Computed values

According to r²SCAN+rVV10, a polar Pca2_1 Hf0.5Zr0.5O2(001) slab between the (0001) faces of two titanium electrodes shorted together (8 cation planes thick, ordered alloy, hcp Ti strained to fit the film, abrupt single-domain model, polarization counted from cubic fluorite, polarized from bottom to top, with one O moved from the film's outermost layer into the electrode at the bottom interface, one per 79 Å², neutral cell, planes counted from the interface that the polarization points away from) (remark: not checked against measurements; the film became distorted at an interface) has a mean cation Bader charge in cation plane 1 of 2.04 e, a mean cation Bader charge in cation plane 2 of 2.59 e, a mean cation Bader charge in cation plane 3 of 2.67 e, a mean cation Bader charge in cation plane 4 of 2.67 e, a mean cation Bader charge in cation plane 5 of 2.67 e and a mean cation Bader charge in cation plane 6 of 2.63 e.

According to DD-r²SCAN, the point defect Sr_Hf in HfZrO4 (Pc, #7) (net spin moment: 1 μB for charge +1, 0 μB for charge 0) (remark: the same atoms are lower as another defect; from an extrapolated curve; such values missed their lab check) has a relaxation energy (charge +1, from the geometry of charge 0) of 1.27 eV and a Huang Rhys factor (charge +1, from the geometry of charge 0) of 33.

At the ωB97M-V/C-PCM//B3LYP-D4 level, Zr–O bond cleavage in Zr(OH)F2-OZr(OH)3 (a cluster model of ZrO2) by F⁻ in aqueous solution (pathway with the entering group first bound to the metal, at 1 M etchant with 3 more explicit waters) (remark: this method missed its lab check; the metal has fewer neighbors than in many solids, so may react far more easily than its film; the metal may hold too few waters; ωB97M-V's barriers on metals are below measured ones; forms with a further bridge, which can be much lower, were left out) shows a Gibbs energy barrier at 25 °C (largest rise from the reactants or any minimum reached first) of 79.7 kJ/mol and a log10 of the Eyring rate per bond in s⁻¹ (25 °C, 1 mol/L of etchant) of -1.2.

According to ωB97M-V//ωB97X-D3(BJ), the gas-phase dissociative ionization e⁻ + Co(CF3)(CO)4 → Co(CO)4 + CF3⁺ + 2 e⁻ (remark: not checked against measurements; the double hybrid and the other functionals disagree) has a thermochemical threshold energy at 0 K of 11.11 eV.

According to rev-vdW-DF2, the decomposition of an adsorbed EtCp ligand to adsorbed cyclo[C(CHCH3)CHCHCHCH] and adsorbed H on Rh(100) (remark: this method missed its lab check) has an activation barrier from the adsorbed reactant of 0.23 eV.

At the optB88-vdW//rev-vdW-DF2 level, OH adsorbed on Mo(321) in the presence of 1.2 preadsorbed ethylbenzene molecules per nm² (1.67 nm² cell, PhEt: ethylbenzene) (remark: the same calculation in rev-vdW-DF2 missed its lab check on clean surfaces) shows a formation energy (against H2O(g) and H2(g)) of -1.84 eV.

According to GGA-PBEsol, the band of the W-O stretch of O bonded to Mo and three W (mixed with the antisymmetric W-O stretch of O bonded to Mo and three W; antisymmetric Mo-O stretch of O bonded to Mo and three W; the 3rd highest in wavenumber of 3 such; one mode per cell) at the reacting site after the step MoO2Cl* → MoO2* + Cl* (earlier: MoO2Cl2 dissociates at its bond to Cl) on pristine W(110) (1.1 nm² per periodic cell) (remark: not checked against measurements; other bonds also changed, which the equation doesn't show; the product may have lower forms) has an infrared intensity (per cell, field normal to the surface) of 0.0 km/mol.

At the r²SCAN+rVV10 level, the band of the O-H stretch of weakly hydrogen-bonded OH bonded to Si (the higher in wavenumber of 2 such; 2 modes per cell) at the reacting site before the step O-H* + Si(nPr)Cl3 → O-Si(nPr)Cl2* + HCl on (101) surface of α-cristobalite SiO2 with 4.9 Q³ silanols/nm² (1.6 nm² per periodic cell) (remark: such values missed their lab check in r2SCAN+rVV10) shows a harmonic wavenumber (intensity-weighted mean) of 3773 cm-1 and a harmonic wavenumber with D in place of H of 2747 cm-1.

According to LAK on r²SCAN geometries, InGaZnO4 (R3m) with Tl on 25% of the Zn sites (3.1×10²¹ cm⁻³) (crystal with Ga and Zn in separate layers, periodic array of neutral dopants, at the undoped r2SCAN lattice, no spin-orbit coupling) (remark: not checked against measurements; its carriers are neither clearly free nor bound) has a mean energy of the Tl s level in the conduction band (above the valence band edge) of 3.03 eV, a bottom of the Tl s level in the conduction band (above the valence band edge) of 2.46 eV, a top of the Tl s level in the conduction band (above the valence band edge) of 3.31 eV, a filling of the Tl s level in the conduction band of 39 % and a share on Tl of the Tl s level in the conduction band of 36 %.

According to ωB97M-V//ωB97X-D3(BJ), the gas-phase ligand exchange Pt(acac)2 + BCl3 → Pt(acac)Cl + BCl2OC(CH3)(CHC(CH3)(O)) (acac: acetylacetonate) (remark: not checked against measurements) has a transition-state enthalpy at 298 K (relative to the separated reactants, singlet path, step 2 of 2) of -13.9 kJ/mol.

At the LAK on r²SCAN geometries level, a Zn atom (bonded to 4 O; 3.82 Å from the defect) at an O vacancy with one H 4.2 Å away (charge -1; as H on metal; the missing O was bonded to 1 Ga and 3 Zn; the metals nearest to the vacant site are Zn at 1.4 Å, Zn at 1.4 Å, Zn at 1.6 Å, Zn at 3.4 Å and Zn at 3.4 Å) in amorphous oxide with a metal composition of In:Ga:Zn = 1:3:6 (remark: such values missed their lab check; a learned potential made the glass; metals trap two of the electrons, and in HSE06 such forms are almost never as stable as charge +1) shows a quadrupole coupling C_Q of ⁶⁷Zn of -15.9 MHz.

According to RPBE//rev-vdW-DF2, Al(C2H5)2 on Al/Cu-terminated η2-CuAl(001) (axis setting b < c < a) (remark: the same calculation in rev-vdW-DF2 missed its lab check) has a formation energy (against Al(s), CH4(g) and H2(g)) of 3.07 eV.